DFT results

* YIr3 (#194), neutral iridium vacancy, iridium chemical potential at its upper limit: DFT-r2SCAN formation energy E_f 0.33 eV